Compound & System & Functional & Remark & Change in atomic-sphere s occupancy Δns (same atom, with the defect minus without) \\
\hline
non-crystalline In–Ga–Zn oxide with [In]:[Ga]:[Zn] = 2:1:2 & Ga atom (with a share of the trapped electrons; neighbours O at 1.86, 1.95 and 1.98 Å; nearest metal In at 2.62 Å; 1.84 Å from the defect) at an O vacancy holding one H (charge -1; as H on metal; the missing O was bonded to 3 In and 1 Ga; nearest metals Ga at 1.8 Å, In at 2.2 Å, In at 2.4 Å, In at 2.5 Å and Ga at 3.4 Å) & DFT-r2SCAN & a learned potential made the glass; it may ionize in a larger cell; metals trap two of the electrons, and in HSE06 such forms are almost never as stable as charge +1 & 0.15 \\
In2O3 in the amorphous phase & In atom (with a share of the trapped electrons; neighbours O at 2.07, 2.15 and 2.27 Å; nearest metal In at 2.75 Å; 3.99 Å from the defect) at interstitial H (charge -1; as a hydroxyl; nearest metals In at 2.6 Å, In at 2.7 Å, In at 2.7 Å, In at 2.9 Å and In at 2.9 Å) & DFT-r2SCAN & a learned potential made the glass; metals trap two of the electrons, and in HSE06 such forms are almost never as stable as charge +1; includes a lasting rearrangement of the glass & 0.13 \\
amorphous In-Ga-Zn oxide (In:Ga:Zn = 4:2:3) & In atom (with a share of the trapped electrons; neighbours O at 2.08, 2.10, 2.11 and 2.20 Å; nearest metal In at 2.86 Å; 2.07 Å from the defect) at an O vacancy (charge 0; the missing O was bonded to 2 In and 1 Zn; nearest metals In at 1.8 Å, Zn at 2.0 Å, In at 2.1 Å, In at 3.5 Å and Ga at 3.5 Å) & DFT-r2SCAN & a learned potential made the glass & 0.05 \\
a-InZnO (In:Zn = 1:3) & Zn atom (with a share of the trapped electrons; neighbours O at 1.95, 2.02 and 2.12 Å; nearest metal Zn at 2.48 Å; 1.62 Å from the defect) at an O vacancy (charge 0; the missing O was bonded to 4 Zn; nearest metals Zn at 1.6 Å, Zn at 1.8 Å, Zn at 1.9 Å, Zn at 2.1 Å and Zn at 3.5 Å) & DFT-r2SCAN & a learned potential made the glass & 0.06 \\